Computed values

We ran DFT-PBEsol on MnNi5Zn6 (Immm, no. 71) and found that its density of states within about 0.4 eV of the Fermi level is 0.441 states/eV per atom, its spin polarisation near the Fermi level is -21.56 %, its shear modulus (Hill average) is 63.48 GPa, its Young's modulus (Hill average) is 168.2 GPa, its largest spin moment on one atom is 3.196 μB and its Poisson's ratio (Hill average) is 0.325.
When an Ag_In (q = 0) center in Ag6AuIn2 (C2/m, no. 12) (supercell size: 36 atoms) is calculated with SOGGA, the density of states within about 0.4 eV of the Fermi level is 0.286 states/eV per atom.
When a Zn_Cu center in AgCuMg (P4/nmm, no. 129) (1/8 substitution) is calculated with DFT-HSE06, the density of states within about 0.4 eV of the Fermi level is 0.234 states/eV per atom.
When Y substituting for La in LaNiCu2 (P63/mmc) (25% Y) is calculated with rSCAN, the density of states within about 0.4 eV of the Fermi level is 0.645 states/eV per atom.
When Zn substituting for Al (site 1 of 2) in Al (P4132) (1 in 40) is calculated with optB86b-vdW (remark: doubtful), the density of states within about 0.4 eV of the Fermi level is 0.389 states/eV per atom.
We ran DFT-HSE06 on Bi2In3O4Sc (Amm2, no. 38) and found that its density of states within about 0.4 eV of the Fermi level is 0.202 states/eV per atom and its highest zone-centre vibration of the computed cell is 661.5 cm⁻¹.
When Hf3Si2 (P4/mbm, no. 127) is calculated with DFT-PBEsol, the density of states within about 0.4 eV of the Fermi level is 0.644 states/eV per atom.
When Mo2V7W2 (C2/m, no. 12) is calculated with r2SCAN+rVV10, the density of states within about 0.4 eV of the Fermi level is 1.079 states/eV per atom.
We ran OFR2 on HfN4Ti4Zr3 (Pm, no. 6) and found that its density of states within about 0.4 eV of the Fermi level is 0.512 states/eV per atom.
When a V_Zn (q = 0) center (site 1 of 3) in Ca2GeSi3Zn4 (P-4m2, no. 115) (supercell size: 30 atoms) is calculated with DFT-HSE06, the density of states within about 0.4 eV of the Fermi level is 0.203 states/eV per atom.
We ran N12 on a C_N center in Hf2NZr (Cmmm, no. 65) (1/9 substitution) and found that its density of states within about 0.4 eV of the Fermi level is 0.560 states/eV per atom.
We ran HSEsol on a Pd_Y (q = 0) center in Pd2PtSn3Y3 (P31m, no. 157) (supercell size: 27 atoms) and found that its density of states within about 0.4 eV of the Fermi level is 0.389 states/eV per atom.
When a neutral Te interstitial in La8PtAs3Te4 (R-3m) (32-atom cell) is calculated with SCAN, the density of states within about 0.4 eV of the Fermi level is 0.498 states/eV per atom.
We ran MS-PBEl on a V_Al (q = 0) center (next to 6 Ni) in AlAuHfNi (P-3m1, no. 164) (supercell size: 32 atoms) and found that its density of states within about 0.4 eV of the Fermi level is 0.476 states/eV per atom.
When a He_i (q = 0) center in BiInMg14 (P-6m2, no. 187) (supercell size: 48 atoms) is calculated with DFT-HSE06, the density of states within about 0.4 eV of the Fermi level is 0.349 states/eV per atom.
When a Ti_Zr center in FeMnSi2Zr (I-4m2, no. 119) (1/5 substitution) is calculated with r2SCAN+rVV10, the density of states within about 0.4 eV of the Fermi level is 0.447 states/eV per atom, the spin polarisation near the Fermi level is 17.10 %, the net spin moment of the cell is 24.01 μB and the largest spin moment on one atom is 2.759 μB.
We ran DFT-PBEsol on IrLaSr (P2_1/m, no. 11) and found that its density of states within about 0.4 eV of the Fermi level is 0.554 states/eV per atom.
We ran OFR2 on a V_W (q = 0) center (site 3 of 4) in NbTa2W4 (Cm, no. 8) (supercell size: 28 atoms) and found that its density of states within about 0.4 eV of the Fermi level is 0.760 states/eV per atom.
We ran WC on a Ga_Sb center in Ni2SbSc (Fm-3m, no. 225) (1/8 substitution) and found that its density of states within about 0.4 eV of the Fermi level is 0.530 states/eV per atom.
We ran OFR2 on a Zr_Hf center in Hf3N (R-3c, no. 167) (1/24 substitution) and found that its density of states within about 0.4 eV of the Fermi level is 0.643 states/eV per atom.
We ran DFT-r2SCAN on an In_Al center (next to 2 Ni and 6 Ru) in Al7NiRu6 (R-3, no. 148) (1/14 substitution) and found that its density of states within about 0.4 eV of the Fermi level is 0.663 states/eV per atom.
We ran r2SCAN+rVV10 on Ba2Co2LaO8Ta (P4/mmm, no. 123) and found that its density of states within about 0.4 eV of the Fermi level is 0.133 states/eV per atom, its spin polarisation near the Fermi level is -39.77 % and its largest spin moment on one atom is 2.392 μB.
We ran r2SCAN+D3(BJ) on Mg6Sr2Zn3 (P31m, no. 157) and found that its density of states within about 0.4 eV of the Fermi level is 0.580 states/eV per atom.
We ran DFT-PBEsol on Mn substituting for Ge in Ti5Ge3 (P63/mcm) (1 in 12) and found that its density of states within about 0.4 eV of the Fermi level is 0.826 states/eV per atom.
We ran DFT-PBEsol on an In_Ti (q = 0) center in InRhRuTi (F-43m, no. 216) (supercell size: 32 atoms) and found that its density of states within about 0.4 eV of the Fermi level is 0.226 states/eV per atom.
When a neutral B vacancy (site 3 of 6) in B3N2As (P3m1) (48-atom cell) is calculated with DFT-r2SCAN, the density of states within about 0.4 eV of the Fermi level is 0.043 states/eV per atom.
When an Ag_V center (site 3 of 3) in S8V5 (C2/m, no. 12) (1/10 substitution) is calculated with DFT-HSE06 (remark: doubtful: the cells may be in different spin or electronic states, so their differences needn't come from the stated change), the density of states within about 0.4 eV of the Fermi level is 0.071 states/eV per atom.
We ran DFT-HSE06 on a Sb_Sn center (4-fold site) in Ag4Ba2BiSn3 (P-4m2, no. 115) (1/12 substitution) and found that its density of states within about 0.4 eV of the Fermi level is 0.394 states/eV per atom.
We ran DFT-HSE06 on a Zr_Ta center (next to 4 Ta and 4 W) in Ta4W3 (R-3m, no. 166) (1/16 substitution) and found that its density of states within about 0.4 eV of the Fermi level is 0.715 states/eV per atom.
We ran HSE06+D3(BJ) on a V_Se (q = 0) center (next to 2 Hf and 1 Ti) in Hf3Se6Te2Ti (P2/m, no. 10) (supercell size: 24 atoms) and found that its density of states within about 0.4 eV of the Fermi level is 0.162 states/eV per atom.
We ran r2SCAN+rVV10 on a Mo_Te (q = 0) center in MoS3TaTe (Imm2, no. 44) (supercell size: 24 atoms) (remark: doubtful: the cell, or its vacuum, may be too small for this result) and found that its density of states within about 0.4 eV of the Fermi level is 0.269 states/eV per atom.
When a neutral O vacancy in LuFe4Cu3O12 (Im-3) (40-atom cell) is calculated with r2SCAN+rVV10 (remark: doubtful), the density of states within about 0.4 eV of the Fermi level is 0.243 states/eV per atom, the spin polarisation near the Fermi level is -1.06 %, the net spin moment of the cell is 29.87 μB and the largest spin moment on one atom is 3.696 μB.